Simulation summary

Task: estimate the DD-PBE0 result for an O vacancy in amorphous InGaZnO4 of low density (4.75 g/cm³) (168-atom sample no. 2, Fermi level at the conduction band minimum, against ½O2) (remark: a learned potential made the glass; not checked against measurements).
Answer: min. E_f over sites (charge state +2) 4.49 eV and min. E_f over sites (charge state 0) 2.62 eV

Task: estimate the r²SCAN+rVV10 on rev-vdW-DF2 geometries result for an ordered monolayer of the alkyne C6H10 (R-C≡CH → RCC* + ½ H2, R = butyl) on clean Ru(0001) single-crystal surface (remark: this kind of calculation missed its lab check).
Answer: molecular areal density of lowest energy per molecule (candidates 3.97, 4.54 and 5.29) 3.97 molecules/nm²

Task: estimate the ωB97M-V//ωB97X-D3(BJ) result for gaseous CH2 (name: methylene) (remark: not checked against measurements).
Answer: VIE 10.32 eV and EA_v 0.17 eV

Task: estimate the HSE06 (relaxed in HSE06) result for self-trapped holes (a peroxide at charge +2) in amorphous In-Ga-Zn oxide (In:Ga:Zn = 1:1:4) (mean over sites at the top of the valence band, Fermi level at the conduction band minimum, against the perfect film) (remark: a learned potential made the glass; not checked against measurements, and a related check on crystals missed).
Answer: formation energy in charge state +2 3.45 eV and formation energy in charge state +1 2.02 eV

Task: estimate the harmonic transition-state theory on optB88-vdW//rev-vdW-DF2 result for the reaction Co(acac)2* + H* → Co(acac)* + Hacac* on Si-terminated CoSi2(111) (Hacac: acetylacetone (enol), acac: acetylacetonate) (remark: the same calculation in rev-vdW-DF2 missed its lab check on barriers; a lower path, on which other bonds change too, may exist; only an estimate, as no saddle converged).
Answer: log10 of the forward rate constant in site⁻¹ s⁻¹ at 200 °C and unit coverages 5.3, log10 of the forward rate constant in site⁻¹ s⁻¹ at 300 °C and unit coverages 7.2, log10 of the forward rate constant in site⁻¹ s⁻¹ at 400 °C and unit coverages 8.5 and log10 of the reverse rate constant in s⁻¹ at 300 °C, per site at unit coverages 5.2

Q: What does r²SCAN+rVV10 give for a freestanding (111)-oriented Hf0.5Zr0.5O2 thin film 4 cation layers thick, cut from the ferroelectric orthorhombic Pca2_1 phase (polar direction c, Hf/Zr/Hf/Zr plane sequence, 1×2 slab cell, O²⁻ addition (positive face) and removal (negative face), 1 of each per 91 Å² cell) (remark: not checked against measurements)?
A: The vertical distance from cation layer 1 to cation layer 2, counted from the surface with positive bound charge is 2.992 Å, the vertical distance from cation layer 2 to cation layer 3, counted from the surface with positive bound charge is 2.944 Å and the vertical distance from cation layer 3 to cation layer 4, counted from the surface with positive bound charge is 2.945 Å.

Q: What does r²SCAN-D4//ωB97X-D3(BJ) give for the gas-phase ion-pair formation e⁻ + Hf(OMe)4(PH3) → Hf(OMe)3(PH3)⁺ + OCH3⁻ + e⁻ (remark: not checked against measurements)?
A: The 0 K thermochemical threshold energy is 7.90 eV.

Q: What does HSE give for interstitial Hf in monoclinic HfO2 (P21/c) (charge -1, spin 1/2, about C1 symmetry, nucleus: Hf with 7 O at 2.08 to 2.32 Å and 1 Hf at 2.61 Å, 2.61 Å from the atom with the most spin) (remark: hardly checked against measurements for such a metal; the orbital term is left out, and may be large; the isotropic part lacks core polarization)?
A: The ¹⁷⁷Hf principal hyperfine coupling constant (smallest in magnitude) is -5.68 MHz, the intermediate-magnitude principal value of the ¹⁷⁷Hf hyperfine tensor is -16.7 MHz and the largest-magnitude principal value of the ¹⁷⁷Hf hyperfine tensor is -22.5 MHz.

Q: What does HSE give for a Bi-for-Si substitution in zinc-blende GeSi (No. 216) (ordered cell, defect charge +1) (remark: from a small supercell, whose images affect the defect strongly)?
A: The d(Bi–Ge) for the 4 closest Ge atoms is 2.66 Å and the Bi–Ge bond-stretching force constant (4 nearest Ge neighbours) is 7.2 eV/Å².

Task: estimate the CCSD(T)//ωB97X-D3(BJ) result for the gas-phase dissociative ionization e⁻ + BCpCl2 → BCl2 + Cp⁺ + 2 e⁻ (remark: not checked against measurements).
Answer: 0 K thermochemical threshold energy 12.08 eV

Q: What does rev-vdW-DF2 give for SiHCl2 on Ni/Si-terminated NiSi(111) with preadsorbed acac (1.9 nm⁻²) (1.54 nm² cell, acac: acetylacetonate) (remark: this method missed its lab check on clean surfaces)?
A: The formation energy E_f with respect to gaseous HCl, SiH4 and H2 is -2.53 eV.

Q: What does DD-r²SCAN give for a substitutional Ga impurity in diamond (carbon) (M_tot = 2 μ_B at q = +1, M_tot = 1 μ_B at q = 0)?
A: The generalized coordinate change ΔQ, charge states +1/0 is 0.57 amu^½ Å and the ΔR_max between charge states +1 and 0 is 0.05 Å.

Q: What does ωB97M-V//ωB97X-D3(BJ) give for gas-phase fragmentation of the CoCl3⁻ anion to CoCl2⁻ and atomic chlorine (remark: not checked against measurements)?
A: The 0 K dissociation energy is 3.70 eV.

Task: estimate the r²SCAN result for an O atom (of a hydroxyl; neighbours Zn at 2.10 Å (which has 5 O), In at 2.30 Å (5 O), In at 2.47 Å (6 O), In at 2.58 Å (6 O); H at 0.975 Å; 0.97 Å from the defect) at interstitial H (charge -1; as a hydroxyl; nearest metals Zn at 2.3 Å, Ga at 2.5 Å, In at 2.7 Å, In at 2.7 Å and In at 2.7 Å) in amorphous oxide with a metal composition of In:Ga:Zn = 3:2:1 (remark: not checked against measurements; a learned potential made the glass; it may ionize in a larger cell; metals trap two of the electrons, and in HSE06 such forms are almost never as stable as charge +1; includes a lasting rearrangement of the glass; without the cell's charged background, about 0.2 eV higher per unit of positive charge; with the core hole its sign may differ).
Answer: initial-state oxygen 1s core-electron binding energy minus its mean value in the film without defects -0.13 eV and initial-state O 1s core-level binding energy shift relative to the same atom in the defect-free structure 0.19 eV

Task: estimate the ωB97M(2) with measured sublimation enthalpies and rev-vdW-DF2's formation energy of the solid result for the reaction 3 [AlCl3]2(g) + 1/2 [ScI3]2(g) + 6 H2(g) → Al3Sc(s) + 3 AlCl2I(g) + 12 HCl(g) (remark: the same calculation in ωB97M-V missed its lab check).
Answer: heat of reaction at 298 K (ΔH) 16.59 eV

Task: estimate the r²SCAN result for a Ta-for-Al substitution in α-aluminum oxide (charge state +2) (remark: such values missed their lab check).
Answer: initial-state contribution to the O 1s XPS binding-energy shift from the pristine crystal, averaged over 3 atoms 1.9 Å from the defect centre 2.06 eV, initial-state contribution to the O 1s XPS binding-energy shift from the pristine crystal, averaged over 3 atoms 2.0 Å from the defect centre 1.66 eV and initial-state contribution to the O 1s XPS binding-energy shift from the pristine crystal, averaged over 3 atoms 3.2 Å from the defect centre 0.87 eV

Q: What does ωB97M-V//ωB97X-D3(BJ) give for gaseous AlMe2(AsH3)⁻ (anion of: (arsine)dimethylaluminium)?
A: The 2S+1 (ground state) is 1.

Q: What does dielectric-dependent range-separated hybrid r²SCAN give for a single-atom Au adsorbate on free-standing puckered SnSe monolayer?
A: The stable defect charge q (EF = midgap) is 1 e, the largest stable q (signed) is 1 e and the lowest stable charge state is -1 e.

Task: estimate the PBEsol ΔSCF on r²SCAN+rVV10 geometries result for an N atom (in C9H17HfN2; bonded to 2 C and Hf, and to Ti of the surface; one of 2 alike) of the adsorbed product of the step HfCp(NMe2)3 → Hf(C5H5)(NMe2)2* + NMe2* on bare TiN(100) (coverage 0.86 per nm²) (remark: its lab check passed, but had no case like this; the program warned about the relaxation's electronic state; the product may have lower forms; the hole is probably overscreened in this small cell).
Answer: N 1s binding energy (referenced to the Fermi level, calibrated to one measured line) 399.28 eV and EB(N 1s) − EB(substrate N 1s) 1.85 eV

Task: estimate the rev-vdW-DF2 with HSE06 band edges result for a Be-for-Ga substitution in gallium arsenide (Δμi = 0 for all elements, relative to the elemental phases) (remark: not checked against measurements).
Answer: midgap formation energy 0.08 eV and q minimizing the formation energy E_f(q) at EF = Eg/2 above the VBM -1 e

Task: estimate the rev-vdW-DF2 result for Al/Rh-terminated RhAl(110) with one outermost Al atom replaced by Pt (remark: this method missed its lab check on pure metals).
Answer: energy to replace one aluminum atom with platinum using the elemental solids as reservoirs 1.97 eV and energy of the impurity at this site relative to the same kind of site 4.3 Å deep (negative means more stable here) -0.76 eV

Q: What does GGA-PBEsol give for La-doped polar orthorhombic ZrO2 (Pca2₁) with La on 12.5% of cation sites and charge-compensating vacancies on 3.12% of O sites (biaxially strained (0%) (111) film, one Zr28La4O62 special quasi-random supercell, monodomain state, direction 1 the long axis and direction 3 the polar axis, with P measured from fluorite) (remark: not checked against measurements; the polar phase is strongly distorted)?
A: The effective thin-film piezoelectric coefficient d33,f (substrate-clamped, along the surface normal) is 0.26 pm/V.

Q: What does scalar-relativistic PBE0 give for an isolated neutral Sr–Xe atom pair (lowest potential curve found, separated-atom asymptote set to zero) (remark: not checked against measurements)?
A: The interaction energy ΔE_int at 0.8 Å is 624.0 eV, the interaction energy ΔE_int at 0.9 Å is 401.9 eV, the interaction energy ΔE_int at 1 Å is 272.0 eV, the interaction energy ΔE_int at 1.1 Å is 190.2 eV, the interaction energy ΔE_int at 1.2 Å is 135.2 eV and the interaction energy ΔE_int at 1.3 Å is 97.09 eV.

Q: What does HSE06 + Boltzmann transport with a constant mean free path give for Zr5InPb3 (No. 193) (structure optimized with r2SCAN) (remark: the same calculation in r2SCAN missed its lab check; so anisotropic that a polycrystal's value can lie far from the mean)?
A: The apparent charge-carrier density from the modulus of the mean Hall constant at 295 K is 1.41 ×10²² cm⁻³ and the Hall-effect mobility at 295 K per nm of carrier mean free path is 1.74 cm² V⁻¹ s⁻¹.

Q: What does rev-vdW-DF2 give for CH3O adsorbed on Co(0001)?
A: The minimum bond length from adsorbed-species oxygen to surface cobalt is 1.98 Å, the length of the C–H bond in the adsorbed state is 1.10 Å and the length of the C–O bond in the adsorbed state is 1.44 Å.

Q: What does scalar-relativistic r²SCAN give for an isolated neutral Sr–Cd atom pair (stationary Sr atom bombarded by Cd at the stated lab energy, classical treatment, repulsive wall only, lowest state found) (remark: not checked against measurements)?
A: The Sn at 228 eV is 567 eV Å², the Sn at 685 eV is 1060 eV Å², the Sn at 2283 eV is 2010 eV Å² and the Sn at 6849 eV is 3170 eV Å².

Q: What does r²SCAN with HSE06 band edges give for a P-for-O substitution in disilicon dinitride oxide (No. 36) (remark: the carriers may be the host's own; a charge may not be stable; this method missed its lab check)?
A: The upper limit of the stable charge-state range is 3 e.

Q: What does r²SCAN + a wind-force scattering model give for the jump of one solute In atom into a neighboring Cu vacancy in copper (No. 225) (d = 2.53 Å, Δ(x, y, z) = (0, 0.5, 0.5) in fractional coordinates) (remark: this method missed its lab check)?
A: The K (= Z*w·ρ, j ∥ jump direction, negative along the electron flow) is -104 micro-ohm cm.

Q: What does r²SCAN give for Rh5B4 (No. 194) (structure optimized with r2SCAN)?
A: The ρλ along the a axis at constant λ is 16.4 ×10⁻¹⁶ Ω m², the (ρ₀λ)_c, constant mean free path is 14.5 ×10⁻¹⁶ Ω m² and the ρ×λ figure of merit (constant mean free path, from the isotropic average of the conductivity tensor) is 15.7 ×10⁻¹⁶ Ω m².

Q: What does HSE06 on r²SCAN+rVV10 geometries give for Dy-doped polar orthorhombic HfO2 (Pca2₁) with Dy on 6.25% of cation sites and charge-compensating vacancies on 1.56% of O sites (σ = 0, Hf30Dy2O63 SQS (one configuration), homogeneous P reversal through P4_2/nmc) (remark: not checked against measurements; the tetragonal structure is distorted)?
A: The polarization switching barrier is 62.3 meV per formula unit.

Q: What does ωB97M-V/SMD//B3LYP-D4 with 12 explicit outer waters give for the conversion of [Mn(H2O)6]²⁺ to dissolved [Mn(C2O4)(H2O)4] in water with uptake of one C2O4²⁻ and loss of 2 H2O (ligand, in any protonation state: oxalate) (remark: this method missed its lab check; the method's mean absolute error on like measurements is 1.8 log units)?
A: The common logarithm of the equilibrium binding constant at 25 °C is 6.6 and the ΔrG° at 25 °C is -37.6 kJ mol⁻¹.

Task: estimate the RPBE//rev-vdW-DF2 result for the reaction Pt(MeCp)* + H* → Pt* + MeCpH* on Si-terminated PtSi(011) (axes b < a < c) (MeCpH: 1-methylcyclopentadiene) (remark: this method puts whole depositions too far uphill).
Answer: reaction energy E_rxn, non-interacting separate adsorbates 0.26 eV